We ran DFT (LDA) on SiN₂ in Pa3̄ (ε_[001] = +2.4%, uniaxial) (remark: doubtful) and found that its effective mass of electrons is 0.66 m_e.